First-principles data

DFT-PBEsol predicts that Sc2RuIr [Fm-3m] has an electronic DOS in a window of about ±0.2 eV centered on the Fermi energy of 0.443 states/eV per atom, a mean magnitude of the group velocity on the Fermi surface of 7.508 10⁵ m/s, a Voigt–Reuss–Hill shear modulus of 79.48 GPa, an isotropic Young's modulus in the Voigt–Reuss–Hill (VRH) scheme of 206.7 GPa, a single-crystal elastic constant C11 of 294.0 GPa and a single-crystal elastic constant C12 of 111.9 GPa. DFT (LDA) predicts that beta-MoB [Cmcm] (+1% biaxial strain in the (100) plane) has an electronic DOS in a window of about ±0.2 eV centered on the Fermi energy of 0.469 states/eV per atom and a mean magnitude of the group velocity on the Fermi surface of 5.613 10⁵ m/s. optB88-vdW predicts that ZrV2S [Cmcm, #63] (lattice parameters set to ZrTi2S values) has an electronic DOS in a window of about ±0.2 eV centered on the Fermi energy of 0.643 states/eV per atom. LDA (VWN) predicts that Ir4In3Pb3 [P2/m, #10] has an electronic DOS in a window of about ±0.2 eV centered on the Fermi energy of 0.425 states/eV per atom. rMS-RPBEl gives CaAu5Si2 [Immm, #71] (+1% [010] uniaxial strain) an electronic DOS in a window of about ±0.2 eV centered on the Fermi energy of 0.310 states/eV per atom. DFT-HSE06 predicts that ZrNbGa [I4/mmm] has an electronic DOS in a window of about ±0.2 eV centered on the Fermi energy of 0.662 states/eV per atom. DFT-PBEsol gives BaCdIrZn6 [P3m1, #156] an electronic DOS in a window of about ±0.2 eV centered on the Fermi energy of 0.439 states/eV per atom. TASK predicts that Fe2Al3 [P-3m1, #164] (remark: not the ground state) has an electronic DOS in a window of about ±0.2 eV centered on the Fermi energy of 0.319 states/eV per atom, a spin polarization P close to the Fermi level of -40.38 % and a maximum local spin moment of 2.435 μB. PBEsol+SOC gives AuNdO2 [R-3m, #166] an electronic DOS in a window of about ±0.2 eV centered on the Fermi energy of 1.401 states/eV per atom, a maximum local spin moment of 2.705 μB and a largest magnitude of the atomic orbital moment μ_L of 1.529 μB. DFT-PBEsol predicts that MnFe3Te4 [P-42m, #111] has an electronic DOS in a window of about ±0.2 eV centered on the Fermi energy of 1.197 states/eV per atom, a spin polarization P close to the Fermi level of 33.88 %, a maximum local spin moment of 2.944 μB, a MCA energy density (+ easy axis, − easy plane) of -0.840 MJ/m³ and a local orbital moment on the most magnetic species of 0.056 μB. mBEEF gives HfTa3C3Si [R3m, #160] an electronic DOS in a window of about ±0.2 eV centered on the Fermi energy of 0.451 states/eV per atom. DFT-r2SCAN predicts that Y4Hf3 [I4/mmm, #139] ((001) in-plane biaxial strain of +2%) (remark: doubtful: the average over energy may be far from the value at the Fermi level itself, and can even change the other way) has an electronic DOS in a window of about ±0.2 eV centered on the Fermi energy of 1.584 states/eV per atom. DFT-r2SCAN predicts that Ti4Mo [I4/m] (+0.5% uniaxial strain along [100]) has an electronic DOS in a window of about ±0.2 eV centered on the Fermi energy of 1.482 states/eV per atom, an E_strain of -0.141 meV atom⁻¹ and a stress along the uniaxial loading direction (positive for tension) of 0.008 GPa. DFT-r2SCAN predicts that CoPt6Sn [P4/mmm] (+1% biaxial strain in the (001) plane) has an electronic DOS in a window of about ±0.2 eV centered on the Fermi energy of 0.700 states/eV per atom, a spin polarization P close to the Fermi level of -9.98 %, a maximum local spin moment of 2.438 μB, an E_strain of 2.367 meV atom⁻¹ and a mean in-plane stress (negative in compression) of 2.408 GPa. DFT-PBEsol predicts that TiVCSi [P-3m1, #164] (uniaxial [0001] strain of -2.4%, laterally clamped) has an electronic DOS in a window of about ±0.2 eV centered on the Fermi energy of 0.414 states/eV per atom, an E_strain of 7.813 meV atom⁻¹ and a stress along the uniaxial loading direction (positive for tension) of -9.268 GPa. WC gives LaPtAlO6 [P312] an electronic DOS in a window of about ±0.2 eV centered on the Fermi energy of 0.890 states/eV per atom. DFT-HSE06 gives VAu2 [Immm, #71] (remark: not the ground state; doubtful: it relaxed to a cell whose proportions differ from the given one's by over 8%) an electronic DOS in a window of about ±0.2 eV centered on the Fermi energy of 0.336 states/eV per atom, a spin polarization P close to the Fermi level of -15.56 % and a maximum local spin moment of 2.539 μB. DFT-r2SCAN predicts that CuAuAgIn [F-43m, #216] (lattice parameters set to PdAuAgIn values) has an electronic DOS in a window of about ±0.2 eV centered on the Fermi energy of 0.260 states/eV per atom and a mean magnitude of the group velocity on the Fermi surface of 13.72 10⁵ m/s. DFT-HSE06 gives Zr2Te [Cmcm] (-3% biaxial strain in the (010) plane) an electronic DOS in a window of about ±0.2 eV centered on the Fermi energy of 0.392 states/eV per atom, an E_strain of 25.31 meV atom⁻¹ and a mean in-plane stress (negative in compression) of -6.447 GPa. DFT-r2SCAN gives IrNi3Ge2Si2 [Pm] (-2.4% uniaxial strain along [001]) an electronic DOS in a window of about ±0.2 eV centered on the Fermi energy of 0.280 states/eV per atom, an E_strain of 4.395 meV atom⁻¹ and a stress along the uniaxial loading direction (positive for tension) of -4.315 GPa. AM05 predicts that Sr2ZrAu3Sb4 [P-4m2, #115] has an electronic DOS in a window of about ±0.2 eV centered on the Fermi energy of 0.476 states/eV per atom. DFT-r2SCAN gives Nb2Mo2CN2 [Imm2, #44] an electronic DOS in a window of about ±0.2 eV centered on the Fermi energy of 0.398 states/eV per atom. PBEsol+SOC gives Fe3Zn [Fm-3m] an electronic DOS in a window of about ±0.2 eV centered on the Fermi energy of 1.014 states/eV per atom, a maximum local spin moment of 2.306 μB and a largest magnitude of the atomic orbital moment μ_L of 0.073 μB. DFT-PBEsol predicts that NbWSi2C4 [P3m1, #156] has an electronic DOS in a window of about ±0.2 eV centered on the Fermi energy of 0.354 states/eV per atom. SOGGA11 predicts that Mo3Ir2 [P4/mmm, #123] has an electronic DOS in a window of about ±0.2 eV centered on the Fermi energy of 0.527 states/eV per atom. DFT-r2SCAN gives Hf3Mn2Ag [P4/mmm] an electronic DOS in a window of about ±0.2 eV centered on the Fermi energy of 0.637 states/eV per atom. r²SCAN+D3(BJ) predicts that NbMoSe4 [Pm, #6] has an electronic DOS in a window of about ±0.2 eV centered on the Fermi energy of 0.522 states/eV per atom, a Voigt–Reuss–Hill shear modulus of 32.42 GPa, an isotropic Young's modulus in the Voigt–Reuss–Hill (VRH) scheme of 79.89 GPa and a VRH Poisson's ratio of 0.232. r²SCAN+rVV10 predicts that MnNi6Cu [P4/mmm, #123] has an electronic DOS in a window of about ±0.2 eV centered on the Fermi energy of 0.757 states/eV per atom, a spin polarization P close to the Fermi level of -58.44 % and a maximum local spin moment of 3.581 μB. DFT (LDA) gives MnIrCuZn [F-43m] (remark: not the ground state) an electronic DOS in a window of about ±0.2 eV centered on the Fermi energy of 0.685 states/eV per atom, a mean magnitude of the group velocity on the Fermi surface of 3.583 10⁵ m/s, a spin polarization P close to the Fermi level of 11.17 % and a maximum local spin moment of 3.071 μB. LDA (VWN) gives fcc Fe (uniaxial [110] strain of -1.5%, laterally clamped) an electronic DOS in a window of about ±0.2 eV centered on the Fermi energy of 1.683 states/eV per atom, a mean magnitude of the group velocity on the Fermi surface of 2.435 10⁵ m/s, a spin polarization P close to the Fermi level of -25.96 % and a maximum local spin moment of 2.461 μB. Experimentally, unstrained Fe (γ (fcc), Fm-3m) has an ordered moment of 0.7 μB (for Fe, approximate, metastable γ-Fe at low temperature). OFR2 gives Fe6CoSi [P4/mmm] (+1.5% biaxial strain in the (110) plane) an electronic DOS in a window of about ±0.2 eV centered on the Fermi energy of 0.720 states/eV per atom, a spin polarization P close to the Fermi level of -27.86 % and a maximum local spin moment of 2.396 μB. DFT-PBEsol gives RhZn7 [Fm-3m, #225] (remark: doubtful) an electronic DOS in a window of about ±0.2 eV centered on the Fermi energy of 0.321 states/eV per atom.